First-principles data

formula	symmetry	system	functional	remark	result	observed
MnAl₂Ge	-	thin film exposing the (001) face, ca. 8 Å thick, in the ordered crystal's own setting, outermost Al sites occupied by In	BEEF-vdW	-	density of states within about 0.2 eV of the Fermi energy 0.640 states/eV per atom; DOS spin polarization near EF -57.52 %; maximum atom-resolved spin moment 2.413 μB	-
MnFeAs	F4̄3m	zinc at the manganese position, 1 out of 8	r2SCAN+rVV10	doubtful: the run may have ended in a false, metastable or unconverged electronic or spin state	substitution energy E_sub 3.58 eV	-
Co₄Ni	I4/m	(110) surface plane, 3.9 Å thick film	PBEsol+DMFT	-	largest persistent d-electron local moment in the paramagnet 1.538 μB; max. d-shell μ_inst 1.856 μB; QP mass enhancement 3.809	-
Ti₅In₂Bi	I4/mmm	silver at the indium position, 1 out of 8	PET-OMAD-S (machine-learned potential)	-	substitution energy E_sub 0.20 eV	-
Sr₂Cu₃Al₆	P31m	neutral copper vacancy, relative to the pure elements, supercell of 33 atoms	r2SCAN+rVV10	-	energy of formation 0.94 eV	-
Rb₃AuI₂	I4/mmm	-	PET-MAD-S 1.6+D3(BJ) (machine-learned potential)	-	cell volume per atom 46.2 Å3/atom	-
TaW₂MoP₄	P3m1	hafnium at the tungsten position (site 1 of 2), 1 out of 8	PET-MAD-S 1.6 (machine-learned potential)	-	substitution energy E_sub -1.89 eV	-
InAlBAs₃	Pm	-	DFT-r2SCAN	-	heat of formation -0.14 eV/atom	-
Y3Pd2Ga	P4/mmm	Zr substituting for Y (8-fold site), 1 in 12	PET-OMAD-S (machine-learned potential)	-	substitution energy E_sub 0.70 eV	-
Cd₈SSe₂Te₅	Pmm2	iodine at the tellurium position (site 1 of 3), 1 out of 10	DFT-HSE06	-	calculated width of the largest electronic gap close to EF 1.122 eV; calculated energy of the lowest unoccupied state relative to the highest occupied state 0.000 eV	-
GeSi₅	Pm	arsenic at the germanium position, 1 out of 8	OFR2	doubtful: it includes the strain energy of another functional's geometry	substitution energy E_sub 0.47 eV	-
UCuC₂	P4/nmm	(100) surface plane, 5.2 Å thick film	MACE-MPA-0 (machine-learned potential)	-	E_surf 1.77 J m-2	-
PtPd₆Au₂	C2/m	-	r2SCAN+SOC	-	density of states within about 0.2 eV of the Fermi energy 1.354 states/eV per atom	-
CdI₂	P3̄m1	-	mBEEF	doubtful: it includes the strain energy of another functional's geometry	heat of formation -0.74 eV/atom	CdI2 (phase not stated): formation enthalpy -48 kcal/mol (298 K)
CoNbGe₂	P4/nmm	-	DFT-PBEsol	without LO-TO splitting	highest-frequency Γ mode without LO–TO splitting 318 cm-1	-
CsCuF3	P4/mbm	-	SevenNet-0 (machine-learned potential)	-	heat of formation -2.03 eV/atom	-
V₉Ir	C2/m	(100) surface plane, 18.0 Å thick film	HSEsol	-	calculated energy gap 0.00 eV	-
InGaV₂O₈	P2	-	PBEsol+DMFT	-	largest persistent d-electron local moment in the paramagnet 0.033 μB; max. d-shell μ_inst 1.456 μB	-
Ga5AlN2P4	Cm	neutral P-on-Ga antisite (site 1 of 5), 36-atom cell	DFT (LDA)	doubtful: the cell's symmetry or starting geometry may have kept it from a lower structure	calculated width of the largest electronic gap close to EF 0.327 eV; calculated energy of the lowest unoccupied state relative to the highest occupied state 0.000 eV	-
DySBr	Pmmn	two-dimensional crystal, 1 ML	r2SCAN+D3(BJ)	-	electron affinity 5.99 eV	-
SrMg₄Zn	Pmma	neutral strontium vacancy, 48-atom host supercell	DFT-r2SCAN	-	density of states within about 0.4 eV of the Fermi energy 0.460 states/eV per atom	-
Ba2Pt	R-3m	-	SevenNet-l3i5 (machine-learned potential)	without LO-TO splitting	highest-frequency Γ mode without LO–TO splitting 93 cm-1	-
YPtSi₂	P2₁/m	neutral platinum antisite on the silicon site (3-fold site), 32-atom host supercell	DFT-r2SCAN	-	density of states within about 0.4 eV of the Fermi energy 0.318 states/eV per atom	-
KTiPSe5	C2/m	-	DFT-HSE06	-	a 18.87 Å; b-axis length 7.424 Å; c-axis lattice parameter 6.899 Å; density 3.564 g/cc; average distance from each atom to its closest neighbor 2.405 Å; angle β between the conventional lattice vectors a and c 98.51 deg	-